First-principles data

formula	symmetry	theory	energy of mixing from CsMg4As3 and RbMg4As3 in the P4/mmm structure [meV/atom]
cesium rubidium magnesium arsenide (CsRb2Mg12As9)	Cmmm, #65	HSE06 hybrid DFT	0.666